According to harmonic transition-state theory on r²SCAN+rVV10//rev-vdW-DF2, splitting of Ru(C2H4)F4* into co-products RuF4* and C2H4* on the (0001) face of ruthenium (remark: the same calculation in rev-vdW-DF2 missed its lab check on barriers) has a log10(k_f/s⁻¹) at 200 °C of 6.2, a log10(k_f/s⁻¹) at 300 °C of 7.3, a log10(k_f/s⁻¹) at 400 °C of 8.1 and a log10 of the reverse rate coefficient in s⁻¹ per surface site at 300 °C, for unit coverages of the reacting species of 4.1.
According to harmonic transition-state theory on optB88-vdW//rev-vdW-DF2, BF(ads) → B(ads) + F(ads) on Mo(110) with 23.2 B atoms per nm² preadsorbed (surface cell area 1.12 nm²) (remark: the same calculation in rev-vdW-DF2 missed its lab check on clean surfaces' barriers; the barrier may be too high, as the path starts above the reactants' lowest state) has a log10(k_f/s⁻¹) at 200 °C of -1.9, a log10(k_f/s⁻¹) at 300 °C of 0.6, a log10(k_f/s⁻¹) at 400 °C of 2.4 and a log10 of the reverse rate coefficient in s⁻¹ per surface site at 300 °C, for unit coverages of the reacting species of 1.0.
According to harmonic transition-state theory on r²SCAN+rVV10//rev-vdW-DF2, splitting of (CH3)2NNH2* into N(CH3)2* and NH2* on the (111) face of rhodium with preadsorbed nitrogen at 6.0 × 10¹⁴ cm⁻² (surface cell area 1.01 nm²) (remark: the same calculation in rev-vdW-DF2 missed its lab check on clean surfaces' barriers; the layer has a lower arrangement that the search missed; the layer rearranges into a higher form than its reference, and a lower one may exist; the slab's lower magnetic state isn't used) has a log10(k_f/s⁻¹) at 200 °C of 7.3, a log10(k_f/s⁻¹) at 300 °C of 8.6, a log10(k_f/s⁻¹) at 400 °C of 9.4 and a log10 of the reverse rate coefficient in s⁻¹ per surface site at 300 °C, for unit coverages of the reacting species of 3.8.
At the harmonic transition-state theory on optB88-vdW//rev-vdW-DF2 level, SiClN(CH3)2(a) → SiN(CH3)2(a) + Cl(a) on the Si-terminated (112) face of the tetragonal polymorph of MoSi2 (remark: the same calculation in rev-vdW-DF2 missed its lab check on barriers) shows a log10(k_f/s⁻¹) at 200 °C of 8.0, a log10(k_f/s⁻¹) at 300 °C of 8.8, a log10(k_f/s⁻¹) at 400 °C of 9.4 and a log10 of the reverse rate coefficient in s⁻¹ per surface site at 300 °C, for unit coverages of the reacting species of 7.3.